DFT results

At the LDA level, the alpha-quartz SiO₂(0001) surface (thickness t = 5.4 Å) shows an E_vac − E_CBM of 5.08 eV. When SiO2 (amorphous) is measured, the electron affinity is 0.9 eV (300 K, approximate).
At the PBE+D4 level, the (0001) surface of α-Ga2O3 (R-3c) (13.4 Å film) shows an E_vac − E_CBM of 4.05 eV. In the lab, Ga2O3 (C2/m) shows an electron affinity of 4 eV (approximate).